Calculated properties

We ran ωB97X-D3(BJ) on gaseous CuF(vtms)⁺ (doublet, rearranged, cation of: fluoro(vinyltrimethylsilane)copper) and found that its Hirshfeld atomic charge of Cu is 0.73 e, its Hirshfeld atomic charge of F is -0.35 e, its Hirshfeld spin density on Cu is 0.60 and its Hirshfeld spin density on F is 0.19.
When gaseous CuCl(OH)⁺ (triplet, cation of: chloro(hydroxo)copper) is calculated with ωB97X-D3(BJ) (remark: a ground state's spin is unsure), the Hirshfeld atomic charge of Cu is 0.68 e, the Hirshfeld atomic charge of Cl is 0.15 e, the sum of Hirshfeld atomic charges over the OH ligand is 0.16 e, the Hirshfeld spin density on Cu is 0.43, the Hirshfeld spin density on Cl is 0.74 and the Hirshfeld spin population on the hydroxo ligand is 0.83.
We ran ωB97X-D3(BJ) on gaseous CuCl(PF3)⁺ (doublet, cation of: chloro(trifluorophosphine)copper) and found that its Hirshfeld atomic charge of Cu is 0.56 e, its Hirshfeld atomic charge of Cl is 0.09 e, its q_Hirshfeld(PF3) is 0.35 e, its Hirshfeld spin density on Cu is 0.31, its Hirshfeld spin density on Cl is 0.67 and its Hirshfeld spin population on the trifluorophosphine ligand is 0.01.
When gaseous CuCl(PH3) (name: chloro(phosphine)copper) is calculated with ωB97X-D3(BJ), the Hirshfeld atomic charge of Cu is 0.26 e, the Hirshfeld atomic charge of Cl is -0.46 e and the q_Hirshfeld(PH3) is 0.20 e.
We ran ωB97X-D3(BJ) on gaseous Cu(thd)⁻ (doublet, anion of: (2,2,6,6-tetramethyl-3,5-heptanedionato)copper) and found that its Hirshfeld atomic charge of Cu is -0.30 e, its Hirshfeld charge on the 2,2,6,6-tetramethyl-3,5-heptanedionato ligand is -0.70 e, its Hirshfeld spin density on Cu is 0.92 and its Hirshfeld spin population on the 2,2,6,6-tetramethyl-3,5-heptanedionato ligand is 0.08.
When gaseous Cu(dmap)⁺ (doublet, cation of: (1-dimethylamino-2-propoxo)copper) is calculated with ωB97X-D3(BJ), the Hirshfeld atomic charge of Cu is 0.73 e, the Hirshfeld charge on the 1-dimethylamino-2-propoxo ligand is 0.26 e, the Hirshfeld spin density on Cu is 0.44 and the Hirshfeld spin population on the 1-dimethylamino-2-propoxo ligand is 0.56.
When gaseous Cu(N2) (name: (dinitrogen)copper) is calculated with ωB97X-D3(BJ), the Hirshfeld atomic charge of Cu is 0.00 e, the Hirshfeld charge on the dinitrogen ligand is 0.00 e, the Hirshfeld spin density on Cu is 0.97 and the Hirshfeld spin population on the dinitrogen ligand is 0.03.
When gaseous Cu(acac)(OH2)⁻ (doublet, in loosely held pieces, anion of: (acetylacetonato)(aqua)copper) is calculated with ωB97X-D3(BJ), the Hirshfeld atomic charge of Cu is -0.24 e and the Hirshfeld spin density on Cu is 0.86.
We ran ωB97X-D3(BJ) on gaseous CuCp(NCMe)⁻ (doublet, rearranged, anion of: (acetonitrile)(cyclopentadienyl)copper) and found that its Hirshfeld atomic charge of Cu is 0.35 e and its Hirshfeld spin density on Cu is 0.07.
When gaseous CuCl(N2)⁻ (doublet, anion of: chloro(dinitrogen)copper) is calculated with ωB97X-D3(BJ), the Hirshfeld atomic charge of Cu is 0.18 e, the Hirshfeld atomic charge of Cl is -0.55 e, the Hirshfeld charge on the dinitrogen ligand is -0.62 e, the Hirshfeld spin density on Cu is 0.12, the Hirshfeld spin density on Cl is 0.02 and the Hirshfeld spin population on the dinitrogen ligand is 0.86.
When gaseous CuF(NH2) (name: amidofluorocopper) is calculated with ωB97X-D3(BJ), the Hirshfeld atomic charge of Cu is 0.52 e, the Hirshfeld atomic charge of F is -0.45 e, the Hirshfeld fragment charge of the amide (NH2) ligand is -0.07 e, the Hirshfeld spin density on Cu is 0.45, the Hirshfeld spin density on F is 0.05 and the Hirshfeld N_α − N_β for the amido ligand is 0.50.
We ran ωB97X-D3(BJ) on gaseous CuF(OH)⁺ (triplet, cation of: fluoro(hydroxo)copper) (remark: a ground state's spin is unsure) and found that its Hirshfeld atomic charge of Cu is 1.01 e, its Hirshfeld atomic charge of F is -0.27 e, its sum of Hirshfeld atomic charges over the OH ligand is 0.26 e, its Hirshfeld spin density on Cu is 0.83, its Hirshfeld spin density on F is 0.22 and its Hirshfeld spin population on the hydroxo ligand is 0.94.
When gaseous CuCp(NMe3) (name: (cyclopentadienyl)(trimethylamine)copper) is calculated with ωB97X-D3(BJ), the Hirshfeld atomic charge of Cu is 0.31 e, the Hirshfeld charge on the Cp ligand is -0.49 e and the Hirshfeld charge on the trimethylamine ligand is 0.19 e.
When gaseous CuCp(thf)⁻ (doublet, in loosely held pieces, anion of: (cyclopentadienyl)(tetrahydrofuran)copper) is calculated with ωB97X-D3(BJ) (remark: the ion is at best metastable), the Hirshfeld atomic charge of Cu is -0.15 e and the Hirshfeld spin density on Cu is 0.82.
When gaseous Cu(O2CH)2⁺ (singlet, cation of: bis(formato)copper) is calculated with ωB97X-D3(BJ), the Hirshfeld atomic charge of Cu is 0.87 e and the Hirshfeld charge on each formato ligand is 0.06 e.
We ran ωB97X-D3(BJ) on gaseous CuCp(OH2)⁻ (doublet, in loosely held pieces, anion of: aqua(cyclopentadienyl)copper) and found that its Hirshfeld atomic charge of Cu is -0.20 e and its Hirshfeld spin density on Cu is 0.88.